First-principles data

[r2SCAN+SOC] Si1 Zr2 (space group I4/mcm, #140), point defect Cr_Zr, 25% Cr: DOS near E_F (about ±0.4 eV) = 0.585 states/eV per atom, net spin magnetic moment per cell = 1.877 μ_B, highest spin moment of any atom = 3.335 μ_B, largest single-atom μ_orb (magnitude) = 0.018 μ_B
[GGA-PBEsol] BaSrCd2Hg2 (space group Imm2): DOS near E_F (about ±0.4 eV) = 0.660 states/eV per atom, mixing enthalpy with respect to F4̄3m BaSrHg₄ and F4̄3m BaSrCd₄ = -14.20 meV per atom
[LDA] As1 Ca1 P1 Pd2 (space group I4mm, #107): DOS near E_F (about ±0.4 eV) = 0.415 states/eV per atom
[r2SCAN+SOC] SrFe2PAs (space group I4mm): DOS near E_F (about ±0.4 eV) = 0.617 states/eV per atom
[r²SCAN] C1 Mg2 Rh6 (space group Fm3̄m, #225): DOS near E_F (about ±0.4 eV) = 0.712 states/eV per atom
[GAM] Ga6 P1 Sb5 (space group Pm, #6), point defect Si_Ga (site 2 of 6), 1 in 12: DOS near E_F (about ±0.4 eV) = 0.116 states/eV per atom
[r²SCAN] Cu2 Ir2 O5 S1 (space group Cm, #8): DOS near E_F (about ±0.4 eV) = 0.550 states/eV per atom
[HSE] Mn1 Nb2 Ta2 (space group I4/mmm, #139), point defect Sc_Ta, 1 in 10: DOS near E_F (about ±0.4 eV) = 0.770 states/eV per atom
[rVV10] Pt4S5Te3 (space group Pm), neutral S interstitial, 24-atom cell: DOS near E_F (about ±0.4 eV) = 0.248 states/eV per atom
[vdW-DF-C09] Co2 Ga1 Ir1 (space group F4̄3m, #216): DOS near E_F (about ±0.4 eV) = 1.139 states/eV per atom, spin polarisation near the Fermi level = -65.30 %, highest spin moment of any atom = 1.666 μ_B
[r2SCAN+SOC] Ba4 Cu1 Pd1 Zn2 (space group P6̄m2, #187): DOS near E_F (about ±0.4 eV) = 0.840 states/eV per atom
[WC] Ag1 In1 Se2 (space group R3̄m, #166): DOS near E_F (about ±0.4 eV) = 0.351 states/eV per atom
[optPBE-vdW] Co1 Ge2 Ir1 Ta2 (space group Cmm2, #35) (remark: doubtful: the average over energy may be far from the value at the Fermi level itself, and can even change the other way): DOS near E_F (about ±0.4 eV) = 0.510 states/eV per atom
[r²SCAN] Y2Cu3Zn4Al (space group P-4m2), neutral Cu-on-Zn antisite (site 1 of 3), 40-atom cell: DOS near E_F (about ±0.4 eV) = 0.511 states/eV per atom
[r²SCAN] Ag1 Cu1 S6 (space group P1̄, #2): DOS near E_F (about ±0.4 eV) = 0.285 states/eV per atom
[HSE] In1 N2 Zr1 (space group P4/nmm, #129): DOS near E_F (about ±0.4 eV) = 0.138 states/eV per atom